Simulation summary

formula  symmetry  system  lab value  method  result
TiRuPtZn  F4̄3m, No. 216  Mössbauer signal from 99Ru nuclei  -  r2SCAN  isomer shift against Ru metal (Ru) -0.44 mm/s; quadrupole coupling (Ru) 0.00 mm/s
antimony sulfate  R3̄, No. 148  -  Sb2(SO4)3 (P21/c): formation enthalpy = -2402 kJ/mol (298 K)  r2SCAN  formation energy -1.36 eV/atom
LaScAl₆  P6̄m2, No. 187  -  -  r2SCAN  states at the Fermi level per eV per atom of its element (La 5d) 0.49; states at the Fermi level per eV per atom of its element (La 4f) 0.097; states at the Fermi level per eV per atom of its element (Sc 3d) 0.75; states at the Fermi level per eV per atom of its element (Al 3p) 0.23
Sr2LaNp3N8  Cm  -  -  r2SCAN  calculated band gap with spin-orbit coupling 0.00 eV